Simulation summary

Crystal & Symmetry & Functional & Volume [Å³ per atom] \\
\hline
GaAu$_2$Sr & Pnma, #62 & r²SCAN & 22 \\
Cu$_2$Ba$_2$Te$_4$O$_{11}$Br$_2$ & P$\bar{1}$, #2 & r²SCAN & 18 \\
Sr5Ge2Si & I4/mcm & r²SCAN & 33 \\
TiPd$_2$Te$_3$ & P2$_1$/m, #11 & r2SCAN+rVV10 & 24 \\
NaGe$_3$As$_3$ & Pmc2$_1$, #26 & r2SCAN+rVV10 & 24 \\
HgCs$_3$I$_3$ & R$\bar{3}$, #148 & r2SCAN+rVV10 & 60 \\
Hg2PdBr8 & C2/m & r2SCAN+rVV10 & 30 \\
InAu$_4$Sb & Cm, #8 & r²SCAN & 22 \\